First-principles data

- TiVSiGe (Pmmn), m/n superlattice, m = 1, n = 1: DFT (PBE) (remark: doubtful: it includes the strain energy of another functional's geometry) ΔHf -0.3 eV per atom
- Li2SrTa2O7 (I4/mmm): DFT (PBEsol) ΔHf -2.9 eV per atom
- 1T-SnSe2 (P-3m1): PBE+D3(BJ) ΔHf -0.4 eV per atom [measured: formation enthalpy -124.7 kJ/mol, or -0.4308 eV/atom (298 K)]
- TaTiCo4Al2 (P4/mmm), m/n superlattice, m = 1, n = 1: DFT (PBE) ΔHf -0.5 eV per atom
- AuSn2Sb2 (Pban), 2 + 2 superlattice: PET-OMAD-S (machine-learned potential) ΔHf 0.0 eV per atom
- ordered Mg0.25Cd0.25Zn0.5O (P3m1), m/n superlattice, m = 2, n = 2: DFT (PBEsol) ΔHf -1.6 eV per atom
- ordered Ga0.75Al0.25P0.5Sb0.25As0.25 (Cm), m/n superlattice, m = 3, n = 3: DFT (r2SCAN) ΔHf -0.4 eV per atom
- YFeCuNi3 (P-6m2): DFT (LDA) (remark: doubtful: it includes the strain energy of another functional's geometry) ΔHf -0.2 eV per atom
- AgAuYTlO4 (P-6m2), m/n superlattice, m = 2, n = 2: BLYP (remark: doubtful: it includes the strain energy of another functional's geometry) ΔHf -1.4 eV per atom
- PbSiC2 (P6_3mc): PET-OMat-S (machine-learned potential) ΔHf 0.8 eV per atom
- ordered GaAl0.5In0.5O3 (Pm), m/n superlattice, m = 2, n = 2: LAK (remark: doubtful: it includes the strain energy of another functional's geometry) ΔHf -2.4 eV per atom
- LaTeF (P6_3mc): rSCAN ΔHf -2.9 eV per atom
- Mg3Sb2As2P2 (P-42m), m/n superlattice, m = 2, n = 2: DFT (r2SCAN) ΔHf -0.2 eV per atom
- ordered SnPbSeTe0.5S0.5 (P4/mmm), m/n superlattice, m = 2, n = 2: DFT (PBE) ΔHf -0.4 eV per atom
- Ag4TiSe4 (I-42m): DFT (LDA) ΔHf -0.3 eV per atom
- TaWGeSi3 (Cm): DFT (r2SCAN) ΔHf -0.2 eV per atom
- Ta2SiS2, sheet: PBE+D3(BJ) ΔHf -0.6 eV per atom
- MgZnSe2 (Pmc21), 3 + 3 superlattice: BLYP+D3 ΔHf -1.1 eV per atom
- ordered Hf0.25Ti0.25Zr0.5N (P2/m), m/n superlattice, m = 2, n = 2: PET-OMat-S (machine-learned potential) ΔHf -1.8 eV per atom
- Li2Al2P2IBr (P3m1), 1 + 1 superlattice: DFT (PBE) (remark: doubtful: it includes the strain energy of another functional's geometry) ΔHf -0.2 eV per atom
- hP12-WB2 (P63/mmc): PW91 (remark: doubtful: it includes the strain energy of another functional's geometry) ΔHf -0.3 eV per atom
- CrMoNi6 (Pmm2), m/n superlattice, m = 1, n = 1: DFT (PBE) ΔHf 0.0 eV per atom
- LaPd2GaSb (P4/nmm), m/n superlattice, m = 1, n = 1: optB88-vdW ΔHf -0.8 eV per atom
- TaMoN2 (P-6m2): rSCAN (remark: doubtful: it includes the strain energy of another functional's geometry) ΔHf -0.9 eV per atom
- ordered Sn0.5Ge0.5Te0.25S0.25Se0.5 (Pm), m/n superlattice, m = 3, n = 3: rev-vdW-DF2 ΔHf -0.3 eV per atom
- SnCdSeS (R3m), 1 + 1 superlattice: DFT (PBEsol) ΔHf -0.5 eV per atom
- MnFe2Co (P-6m2): PET-OMat-S (machine-learned potential) ΔHf 0.0 eV per atom
- ordered Cd0.75Zn0.25S0.5Se0.5 (Pm): DFT (PBEsol) ΔHf -0.6 eV per atom
- Li2Mg2BiAs (P2_1/m), m/n superlattice, m = 2, n = 2: PET-OMat-S (machine-learned potential) ΔHf -0.5 eV per atom
- FeCo2Mn (P4/mmm): DFT (PBEsol) (remark: doubtful) ΔHf 0.0 eV per atom
- ordered TaTiSi1.5Ge0.5 (Pmmm), m/n superlattice, m = 1, n = 1: MS2 (remark: doubtful: it includes the strain energy of another functional's geometry) ΔHf -0.3 eV per atom
- ordered Hf0.25Zr0.25Ti0.5Si0.5Ge0.5 (Pm), m/n superlattice, m = 2, n = 2: DFT (PBE) ΔHf -0.7 eV per atom